Computed values

1. 4H-SiC [P63mc], S-on-C substitution next to a B-on-C substitution, 4H, charge 0, S = 1/2, hexagonal and quasi-cubic C sites, approx. C1 symmetry: PBEsol on HSE06 geometries (remark: probably depends on the cell's size) net spin magnetization summed over all B sites 0.00 electrons, net spin magnetization summed over all C sites 0.28 electrons, net spin magnetization summed over all S sites 0.02 electrons, net spin magnetization summed over all Si sites 0.69 electrons
2. a-SiO2 with 4.1 surface OH sites per nm², etch step (*O)2SiF2 + HF(g) + MeOH(g) → (*O)SiF3 + *OH + CH3OH(g) (HF breaking the Si-O back bond, with MeOH as the proton's relay; once the site has reacted with 1 HF), Si center, neighbors before reaction F (1.57 Å), F (1.58 Å), O (1.60 Å) and O (1.61 Å), scission of the 1.61 Å bond, 1.45 nm² cell: HSE06-D3(BJ)//r2SCAN+rVV10 with a ωB97M-V cluster correction (remark: r2SCAN+rVV10 missed its lab check on barriers; a higher saddle may lie on the way; one patch of a glass that a learned potential made; one site of one small amorphous model; the surface is metastable, as it has a lower form) reverse activation energy relative to the adsorbed products 0.25 eV
3. SiH3SiH2SiH2 on Si-terminated CoSi2(111) with 1.8 preadsorbed PF3 per nm², lateral cell area: 1.12 nm²: rev-vdW-DF2 (remark: this method missed its lab check on clean surfaces; a pose with a barely broken bond is lower; an adsorbed state may be short-lived) adsorption energy difference from the bare surface (positive if weaker) 0.06 eV
4. aqueous conversion of [In(C3H4N2)2(OH)(H2O)3]²⁺ (octahedral, singlet, ligand bound by 2 ring N, protonated at ring N ×2) to [In(C3H4N2)2(OH)(H2O)2]²⁺ (trigonal bipyramidal, singlet, ligand bound by 2 ring N, protonated at ring N ×2), balanced by liquid water; ligand, in any protonation state: pyrazole: ωB97M-V/SMD//B3LYP-D4 with no outer waters (remark: not checked against measurements) ΔG°(25 °C) 22.5 kJ mol⁻¹
5. ordered Mg0.5Zn0.5Se [P-4m2], Ni interstitial defect, ordered alloy: DD-RSH-CAM (remark: a lower state may be missing; less sure for a partly filled d or f shell; this method missed its lab check) (+2/+1) double donor level above the valence band 1.80 eV, (+2/+1) double donor level below the conduction band 1.95 eV
6. hydroxyl-covered hexagonal La2O3(0001) bearing 10.0 OH groups per square nanometer, surface O atom (bonded to H and 2 La; accepting an H bond from O; 0.1 Å below the adsorbate-free surface's top heavy atom) beside reacted SiH2I2 (split into H2ISi (on O) and I (on La)), at a coverage of 0.83/nm²: r2SCAN ΔSCF on r2SCAN+rVV10 geometries (remark: its lab check passed, but had no case like this; one of several forms of this termination; the surface is metastable, as it has a lower form; other products may be lower; a little less sure, as it converged slowly) O 1s core-level binding energy (CLBE, from the surface's pre-adsorption vacuum level, aligned to one measured peak) 534.44 eV
7. SiH2I on Si-terminated MnP-type RhSi(011) (cell axes b < a < c) pre-covered with 8.8 Cl/nm², lateral cell area: 1.58 nm²: rev-vdW-DF2 closest Si(ads)–Rh(surf) contact 2.32 Å, closest H(ads)–Rh(surf) contact 1.71 Å, closest I(ads)–Rh(surf) contact 2.69 Å, longest Si–H bond in the adsorbed species 1.74 Å, intramolecular Si–I bond length of the adsorbed species 2.76 Å
8. H_i defect in amorphous In-Sn oxide, cation ratio In:Sn = 9:1, sample #4 (153 atoms), Fermi level at the CBM, relative to ½H2: r2SCAN meta-GGA (remark: a learned potential made the glass; not checked against measurements) minimum formation energy among the sites for charge +1 -1.55 eV, minimum E_form over sites (q = -1, non-hydride structures omitted at q = -1) 1.36 eV
9. non-crystalline In-Ga oxide of metal composition In:Ga = 1:2, O atom (of those within 4 Å) whose 1s level changes most at an O vacancy (charge +2): r2SCAN with a full core hole (remark: such values missed their lab check; a learned potential made the glass; some sites include a lasting rearrangement of the glass) O K-edge onset (σ = 0.25 Mb, 1 eV broadening, calibrated to expt. ZnO peak, avg. of 37 sites) 532.25 eV, O K-edge onset (σ = 0.25 Mb, 1 eV broadening, calibrated to expt. ZnO peak, min. of 37 sites) 530.62 eV, O K-edge XANES onset energy (maximum across 37 sites, 0.25 Mb cross-section criterion, 1 eV broadening, energy scale aligned with the measured ZnO peak) 533.22 eV, 1σ(E_onset) for O K-edge absorption over 37 sites 0.59 eV, ⟨E_onset⟩ of the O K edge (mean of 8 sites coordinated to 3 Ga, σ_abs = 0.25 Mb, broadening 1 eV, aligned to exp. ZnO peak) 532.83 eV, ⟨E_onset⟩ of O K-edge XAS over the 5 sites bound to 2 In and 1 Ga (σ = 0.25 Mb, 1 eV smearing, energy scale set by the measured ZnO peak) 531.28 eV
10. amorphous In-Ga-Zn oxide (In:Ga:Zn = 2:3:1), O atom (bonded to 2 In and 1 Ga; 2.76 Å from the defect) at an O vacancy holding one H (charge +1; as H on metal; the missing O was bonded to 2 In and 2 Ga; nearest metals In at 2.1 Å, Ga at 2.2 Å, Ga at 2.4 Å, In at 2.5 Å and Zn at 2.9 Å): r2SCAN meta-GGA (remark: not checked against measurements; a learned potential made the glass; without the cell's charged background, about 0.2 eV higher per unit of positive charge; with the core hole its sign may differ) initial-state oxygen 1s core-electron binding energy minus its mean value in the film without defects -0.53 eV, change in the atom's initial-state O 1s binding energy on introducing the defect 0.00 eV
11. OH-terminated anatase TiO2(001) with 4.7 terminal OH groups per nm², reaction O-H* + ZrCp(NMe2)3 → O-Zr(C5H5)(NMe2)2* + HNMe2 (first ligand exchange), lateral cell area of 1.28 nm²: RPBE//r2SCAN+rVV10 (remark: not checked against measurements; a more strongly bound state lies off this path; an electron probably moves on adsorption; charge probably enters the slab's conduction band, so it's sensitive to the k-mesh and method; the surface has already gained unpaired spins) adsorption energy before reaction (negative if bound) 1.17 eV
12. monoclinic ZrO2 [P21/c], Mg on Zr's site next to N on O's site, charge +2, spin 1/2, on the O site with 3 Zr at a mean 2.09 Å, about C1 symmetry, nucleus: Zr with 7 O at 2.04 to 2.47 Å, 3.54 Å from the atom with the most spin: PBEsol on HSE06 geometries ⁹¹Zr quadrupole coupling constant C_Q -47.5 MHz, Voronoi spin population of the atom 0.005 electrons
13. the reaction HI* + O* → OH* + I* on Si/Ti-terminated Ti5Si3(0001): RPBE//rev-vdW-DF2 (remark: not checked against measurements; the program warned about an electronic state; an adsorbed atom has sunk below the surface) ΔE of reaction with adsorbates at infinite separation -1.30 eV
14. substrate-free HfO2 film 5 cation layers thick, cut parallel to the (101) plane of the tetragonal P42/nmc crystal, top and bottom surfaces each with 4 additional O bonded as peroxide per 45 Å² in-plane cell, indices in the 3.6 × 3.6 × 5.2 Å basis: r2SCAN+rVV10 (remark: not checked against measurements; it may have no barrier to the lower form; only metastable) tensile (+) or compressive (−) surface stress along the cell's 7.13 Å axis 1.75 N/m, diagonal component of the surface stress tensor perpendicular to the 7.13 Å lattice vector (tension taken as positive) 0.53 N/m, magnitude of the surface shear stress along the 7.13 Å cell edge 0.02 N/m
15. wurtzite ZnO [P63mc], N on O's site next to a vacancy of Zn, net spin 2 μB at charge -1 and 1 μB at charge -2: r2SCAN meta-GGA (remark: one charge is never the lowest (negative U)) configuration coordinate displacement ΔQ for the -1/-2 transition 1.46 amu^½ Å, largest atomic displacement between the -1 and -2 charge states 0.08 Å
16. NiGa [Pm-3m], cleavage along the (110) plane: r2SCAN meta-GGA (remark: this method missed its lab check; leaves out plastic flow and lattice trapping) Griffith fracture toughness K_Ic (min. over crack front orientations) 0.56 MPa m^0.5, maximum Griffith mode-I fracture toughness over crack-front directions 0.69 MPa m^0.5
17. perovskite-type CaTiO3 in which indium replaces 1 of the titanium atoms and fluorine replaces 1 of the oxygen atoms in 8 formula units, minimum-energy configuration among those sampled, fully optimized, P1 symmetry, a ≤ b ≤ c in pseudocubic notation, monodomain, clamped-cell response at 0 K: DFT-LDA (remark: the same calculation in r2SCAN+rVV10 missed its lab check; functionals disagree on how polar it is; the cell is polar, so this may be a frozen ferroelectric's response; r2SCAN+rVV10 overestimates undoped CaTiO3's permittivity) secant permittivity along b between ±1 MV/cm 135, polarization change ΔP along b under a field of 1 MV/cm applied in the stiffer sense 9.25 μC/cm2, stored energy density U under an electric field of 1 MV/cm in the less polarizable sense along b 3.83 J/cm³, field-induced polarization at 1 MV/cm along b in the softer sense 14.46 μC/cm2, energy storage density at 1 MV/cm along b, in the softer direction 5.40 J/cm³
18. reaction Ru(EtCp)2(g) + AlH3(N(CH3)3)(g) → RuAl(s) + 23/18 EtCpH(g) + 1/18 N(CH3)3(g) + 17/18 CH3NCH2(g) + 3 C2H4(g), EtCpH: 1-ethylcyclopentadiene: optB88-vdW//rev-vdW-DF2 (remark: this method missed its lab check, putting depositions too far uphill) reaction energy (electronic) 1.22 eV, Gibbs reaction energy at 200 °C, all gases at 1 bar each -1.59 eV, Gibbs reaction energy at 300 °C, all gases at 1 bar each -2.16 eV, Gibbs reaction energy at 400 °C, all gases at 1 bar each -2.72 eV
19. the aqueous cleavage of the Si-N bond of Si(NH2)2(OH)-N(SiH3)2 (a cluster model of silicon nitride) by H3PO4 with H3O⁺, 3 further explicit waters, etchant at 1 mol/L, its parts already together, associative path: ωB97M-V/SMD//B3LYP-D4 (remark: this method missed its lab check; probably overstates the barrier, as another protonated group would leave first; ωB97M-V's Si-N barriers are far below those from measured etch rates) Gibbs energy of activation at 25 °C taken as the largest increase from the reactants or any preceding minimum 38.8 kJ mol⁻¹, log10 k (Eyring, per bond, k in s⁻¹, 25 °C, 1 M preassociated etchant) 6.0
20. CH adsorbed on (112)-oriented, Si-terminated tetragonal WSi2 after predeposition of 14.5 Si atoms per nm², lateral cell area: 1.24 nm²: r2SCAN+rVV10//rev-vdW-DF2 (remark: the same calculation in rev-vdW-DF2 missed its lab check on clean surfaces; the search may have missed a lower arrangement of the layer) E_form using CH4 gas and H2 gas as references 0.37 eV
21. amorphous-phase Ga2O3, O atom (bonded to 4 Ga; 3.50 Å from the defect) at an O vacancy (charge +2; the missing O was bonded to 3 Ga; nearest metals Ga at 2.4 Å, Ga at 2.5 Å, Ga at 2.7 Å, Ga at 3.1 Å and Ga at 3.7 Å): HSE06 on r2SCAN geometries (remark: such values missed their lab check; a learned potential made the glass; includes a lasting rearrangement of the glass) electric quadrupole coupling constant C_Q of the O-17 nucleus 2.35 MHz
22. an adatom of Ag on free-standing monolayer 1T-HfS2: r2SCAN+rVV10 (remark: depends on the cell's size; not checked against measurements) uncharged-defect formation energy (μ_Ag from bulk fcc Ag) 1.68 eV
23. gaseous SeH(NEt2), name: (diethylamido)hydridoselenium: ωB97M-V without VV10//ωB97X-D3(BJ) (remark: not checked against measurements) mean static electronic polarizability ⟨α⟩ 13.3 Å^3
24. amorphous In-Zn oxide (In:Zn = 1:2), O atom (neighbours Zn at 1.99 Å (which has 4 O), Zn at 2.09 Å (4 O), In at 2.10 Å (5 O), In at 2.25 Å (6 O); 1.68 Å from the defect) at an O vacancy (charge +2; the missing O was bonded to 2 In and 2 Zn; nearest metals Zn at 1.9 Å, In at 1.9 Å, Zn at 2.0 Å, In at 2.5 Å and Zn at 3.0 Å): HSE06 on r2SCAN geometries (remark: such values missed their lab check; a learned potential made the glass) electric quadrupole coupling constant C_Q of the O-17 nucleus -3.05 MHz, EFG asymmetry parameter η 0.15
25. ZnTe, As-on-Te substitution, charge state -1, free-carrier scattering neglected: r2SCAN + T-matrix and Boltzmann transport (remark: this method missed its lab check on dopants that give free carriers; the defect's scattering is probably a little low) threshold defect concentration (10% decrease in lattice thermal conductivity κ_lat, 300 K) 1e+20 cm^-3
26. ordered Mg0.25Zn0.75Se [P-43m], Ru-on-Zn substitution, ordered alloy: HSE06 hybrid DFT Ru–Se nearest-neighbour bond length for charge +2 2.36 Å, off-center displacement of Ru (charge state +2) 0.02 Å, Ru–Se nearest-neighbour bond length for charge +1 2.40 Å, off-center displacement of Ru (charge state +1) 0.10 Å, Ru–Se nearest-neighbour bond length for charge 0 2.53 Å, off-center displacement of Ru (charge state 0) 0.00 Å
27. clean Mo(100) surface after addition of 5.1 F/nm², recoil ejection of Mo from the surface, 0 K, 0.79 nm² cell, one trajectory: Mo kicked outward along the normal with 7.082 eV, 9 Mo-Mo and 1 Mo-F bonds to the surface, 1.48 Å below the topmost atom: r2SCAN molecular dynamics spin moment inside the atomic spheres of the molybdenum at 15.25 fs 1.60 Bohr magnetons, spin moment inside the atomic spheres of the molybdenum at 32.52 fs 3.31 Bohr magnetons, spin moment inside the atomic spheres of the molybdenum at 51.16 fs 3.91 Bohr magnetons, spin moment inside the atomic spheres of the molybdenum at 74.04 fs 4.23 Bohr magnetons, spin moment inside the atomic spheres of the molybdenum at 103.46 fs 4.39 Bohr magnetons, spin moment inside the atomic spheres of the molybdenum at 136.15 fs 4.47 Bohr magnetons
28. ordered Hf0.5Zr0.5O2 [Pc], La-on-Hf substitution next to a F-on-O substitution, polar orthorhombic phase, Hf and Zr in alternate (001) planes, charge -1, spin 1/2, on the O site with 1 Hf and 2 Zr at a mean 2.11 Å, about C1 symmetry, nucleus: Hf with 7 O at 2.05 to 2.23 Å, 3.38 Å from the atom with the most spin: HSE06 hybrid DFT (remark: hardly checked against measurements for such a metal; the isotropic part lacks core polarization) isotropic component of the ¹⁷⁷Hf hyperfine tensor 28.6 MHz, dipolar ¹⁷⁷Hf hyperfine coupling constant T (A∥ = a_iso + 2T) -0.84 MHz
29. amorphous InGaZnO4 surface model (OH coverage = 6.9 nm⁻²), band of the skeletal bend at Si bonded to two C, N and O (mixed with the skeletal bend at N bonded to two C and Si; In-O stretch of OH bonded to Ga and In; one mode per cell) at the reacting site before the step O-H* + O-SiMe2(NMe2)* → (O)2SiMe2* + HNMe2 (earlier: SiMe2(NMe2)2 binds at O-H and loses NMe2 as HNMe2), A_cell = 1.2 nm²: r2SCAN+rVV10 (remark: one small patch, and a learned potential made the glass; less sure, as it couples to atoms that were held) band composition (share of the assigned motion) 24 %
30. a-In–Ga–Zn–O with cation ratio In:Ga:Zn = 1:1:4, O atom (bonded to 2 In and 2 Zn; 3.31 Å from the defect) at an O vacancy (charge +2; the missing O was bonded to 2 In and 2 Zn; nearest metals Zn at 2.2 Å, Zn at 2.2 Å, Ga at 2.7 Å, In at 2.8 Å and In at 2.9 Å): LAK on r2SCAN geometries (remark: such values missed their lab check; a learned potential made the glass) electric quadrupole coupling constant C_Q of the O-17 nucleus 2.16 MHz
31. transgranular (lattice) diffusion of La in fcc Rh: DFT (PBEsol) (remark: the same calculation in r2SCAN missed its lab check) ΔE_sub of La relative to the most stable La state there 0.00 eV, relative energy of the substitutional La–vacancy pair on Rh sites, referenced to the most stable La state there 0.90 eV
32. Ir(111) covered by a quarter monolayer of fcc-hollow O in a (2×2) structure, band of the C-C stretch of CH bonded to two C and Ir (mixed with the bend of CH bonded to two C and Ir; the lower in wavenumber of 2 such; one mode per cell) at the reacting site after the step RuCp2 → Ru(C5H5)* + C5H5*, A_cell = 1.0 nm²: r2SCAN+rVV10 (remark: the product may have lower forms) d_avg of the bonds involved in the stretching mode 1.474 Å, interatomic force constant along the bond axis, from the Cartesian Hessian 21.5 eV/Å², band composition (share of the assigned motion) 46 %